- CdYZn4 (P6/mmm, #191): MACE-MPA-0 (machine-learned potential) bulk modulus B0 65 GPa
- K3ClBr2 (P-3m1, #164), at 0.5 GPa: r2SCAN+D4 frequency of the lowest Γ-point optical mode (negative values denote imaginary frequencies) 63.78 cm-1, mean electronic dielectric constant ε∞ 2.429, zero-frequency electronic refractive index (directional average) 1.558, birefringence (ne − no) -0.002
- CdSnBi2 (I-42d, #122): PET-OMAD-S (machine-learned potential) E_form 0.1 eV/atom
- tetragonal Cu2S: WC calculated direct gap Eg,dir 0.936 eV; vs experiment: Cu2S (γ): smallest direct gap 1.83 eV (film, 300 K, transmission and reflection)
- Cd4SSeTe2 (R3m, #160): HSE06 E_form -0.7 eV/atom
- Zr3TiO8 (P-43m, #215): r²SCAN (remark: without LO-TO splitting) maximum zone-center phonon frequency (no LO-TO splitting) 743 cm-1
- Sr2AsBr (R-3m, #166): PBEsol atomic volume 32 Å3/atom
- Cu3AgCl4 (I-42m, #121), -1.6% biaxial strain in the (001) plane: GFN1-xTB (tight binding) strain energy per atom 1.155 meV atom⁻¹, mean in-plane stress σ∥ (positive = tensile) -0.510 GPa
- HfZrMo2 (P4/mmm, #123), on the lattice of HfTaMo2: WC DOS near EF (about ±0.2 eV) 1.508 states/eV per atom, average electron speed at the Fermi level 4.237 10⁵ m/s
- Ta2Mo3C2N3 (P3m1): PBEsol+DMFT largest long-lived d-shell local moment in the paramagnetic state 0.085 μ_B, max. instantaneous d moment 1.706 μ_B, m*/m_band 1.070
- YGaH6 (R-3m, #166), +2% biaxial strain in the (0001) plane: HSE06 atomic volume 9 Å3/atom
- AsTeS (C2/m, #12): PBEsol E_form 0.0 eV/atom
- Al2P (P-3m1, #164): r²SCAN (remark: without LO-TO splitting) maximum zone-center phonon frequency (no LO-TO splitting) 368 cm-1
- NiPtB2 (I-4m2, #119), at 4.5 GPa: HISS+SOC atomic volume 12 Å3/atom
- rock-salt ScSe (Fm-3m, #225), +2% biaxial strain in the (001) plane: PBEsol frequency of the lowest Γ-point optical mode (negative values denote imaginary frequencies) 214.7 cm-1
- Ge6S3Se2Te (C2/m): PET-MAD-S 1.6 (machine-learned potential) atomic volume 23 Å3/atom
- RuAlCl6 (R-3m, #166), +2% uniaxial strain along [0001], other dimensions held: r2SCAN+rVV10 (remark: not the ground state) highest Gamma-point phonon wavenumber of the calculated cell 395.4 cm-1, highest spin moment of any atom 0.765 μ_B, strain energy per atom 2.724 meV atom⁻¹, uniaxial stress (tension positive) 1.438 GPa
- CuHg2GaSe4 (I-42m, #121): N12 calculated VBM–CBM gap 0.0 eV
- SnSiSe4 (I-4, #82): PET-OMat-S (machine-learned potential) G_VRH 8.25 GPa, VRH-averaged elastic modulus E 20.09 GPa, elastic tensor component C11 23.40 GPa, elastic tensor component C12 -1.11 GPa, elastic tensor component C13 11.80 GPa, elastic tensor component C33 21.67 GPa
- RbBaHgSb (F-43m, #216): r²SCAN ρ_calc 5.982 g cm⁻³, average nearest-neighbor distance 3.663 Å, lattice parameter a 8.459 Å, avg. NN distance at the Rb site (8 neighbors) 3.663 Å
- SrCaCu2 (Fm-3m, #225): r2SCAN+SOC DOS near EF (about ±0.2 eV) 0.735 states/eV per atom, average electron speed at the Fermi level 5.744 10⁵ m/s
- TlGa4AlSb6 (P3m1, #156): vdW-DF2 atomic volume 35 Å3/atom
- MgRh5 (P-62m), -1% biaxial strain in the (0001) plane: r²SCAN DOS near EF (about ±0.2 eV) 1.147 states/eV per atom, strain energy per atom 3.744 meV atom⁻¹, mean in-plane stress σ∥ (positive = tensile) -4.216 GPa
- Fe5SiAs (P4/mmm): HSE06 DOS near EF (about ±0.2 eV) 0.315 states/eV per atom, spin polarization near the Fermi level -16.08 %, highest spin moment of any atom 2.759 μ_B
- VMn2 (I4/mmm, #139): r²SCAN calculated VBM–CBM gap 0.0 eV
- α-cristobalite GeO2, +1.5% uniaxial strain along [100]: r²SCAN lattice constant c 7.090 Å, ρ_calc 3.890 g cm⁻³, average nearest-neighbor distance 1.744 Å, min. O–1NN distance 1.743 Å, first-shell O bond distance (max.) 1.746 Å, ⟨ε⊥⟩ -0.175 %; vs experiment: unstrained GeO2 (tetragonal, P42/mnm): density 6.24 g/cm³; unstrained GeO2 (α-cristobalite type, P41212): a = 4.99, c = 7.06 Å
- Sr2CaO3 (P-3m1, #164), +0.5% biaxial strain in the (0001) plane: rigid-ion Morse (force field) frequency of the lowest Γ-point optical mode (negative values denote imaginary frequencies) 109.8 cm-1
- AgGa3 (P4/mmm, #123): SG4 (remark: without LO-TO splitting) maximum zone-center phonon frequency (no LO-TO splitting) 168 cm-1
- LaIrGe2Sn (I4mm, #107): r2SCAN-L atomic volume 22 Å3/atom
- AuInTe2 (P1), -0.8% biaxial strain in the (001) plane: r²SCAN (remark: without LO-TO splitting) maximum zone-center phonon frequency (no LO-TO splitting) 192 cm-1
- MgCuP (P4/nmm, #129): PBEsol frequency of the lowest Γ-point optical mode (negative values denote imaginary frequencies) 123.0 cm-1
- Li2MgCdSb2 (P-4m2, #115): HSE06 calculated VBM–CBM gap 1.6 eV